Formula; Space group; Case; Functional; Remark; Isotropic hyperfine coupling constant of ¹⁷⁷Hf [MHz]; Dipolar ¹⁷⁷Hf hyperfine coupling constant T (A∥ = a_iso + 2T) [MHz]
hafnon (hafnium orthosilicate); -; B-on-Si substitution paired with an Al-on-Si substitution, charge -1, spin 1/2, about Cs symmetry, nucleus: Hf with 8 O at 2.07 to 2.31 Å, 2.31 Å from the atom with the most spin; r2SCAN on HSE06 geometries; the isotropic part lacks core polarization; -11.2; -0.62
hafnia; Pca21; Si-on-Hf substitution paired with a C-on-O substitution, charge +1, spin 1/2, on the O site with 4 Hf at a mean 2.18 Å, about C1 symmetry, nucleus: Hf with 6 O at 1.99 to 2.28 Å and 1 C at 2.35 Å, 2.35 Å from the atom with the most spin; HSE06; "the electron may be partly the host's own; the isotropic part lacks core polarization"; -9.78; -0.76
ordered Hf0.5Zr0.5O2; Pc; W-on-Hf substitution paired with a Sr-on-Hf substitution, polar orthorhombic phase, Hf and Zr in alternate (001) planes, charge +1, spin 1/2, about C1 symmetry, nucleus: Hf with 7 O at 2.03 to 2.27 Å, 2.08 Å from the atom with the most spin; PBEsol on HSE06 geometries; "this charge is never the stable one; the isotropic part lacks core polarization"; -18.4; -0.73